Calculated properties

tribarium tungstate (space group R-3) (+0.8% (0001) biaxial strain) was studied in DFT (r2SCAN), where its electron effective mass equals 1.04 m_e.